DFT results

D019 Fe₃Ga, -0.8% biaxial strain in the (10-10) plane | hybrid DFT (HSE06) | calculated band gap Eg 0.00 eV
tetragonal MgSnO₂ (#107), +0.5% biaxial strain in the (100) plane | r2SCAN+D3(BJ) | calculated band gap Eg 2.45 eV
monoclinic B₂Al₂PAs₃ (#8) | hybrid DFT (HSE06) | calculated band gap Eg 1.13 eV
monoclinic ordered Ba₀.₅Ca₀.₅N₆ (#6) | r2SCAN+SOC | calculated band gap Eg 4.14 eV
monoclinic MgB₂SeS₃ (#8), +2.25% biaxial strain in the (100) plane | hybrid DFT (HSE06) | calculated band gap Eg 2.79 eV
tetragonal Na₂MgSbH (#123) | hybrid DFT (HSE06) | calculated band gap Eg 0.00 eV
trigonal YCu₃P₂ (#164) | hybrid DFT (HSE06) | calculated band gap Eg 0.00 eV
BaSr3S4 (P4/mmm) | DD-r2SCANH | calculated band gap Eg 4.13 eV
rhombohedral Na₂TaBiO₆ (#146), +0.8% biaxial strain in the (10-10) plane | v2-sregTM | calculated band gap Eg 1.52 eV
trigonal LaAu₂ZnGa₂ (#164) | DFT (PBEsol) | calculated band gap Eg 0.00 eV
RbKCaSnO4 (P2/m), +1.5% biaxial strain in the (001) plane | HISS | calculated band gap Eg 4.57 eV
SrMg2Rh (R3m) | hybrid DFT (HSE06) | calculated band gap Eg 0.00 eV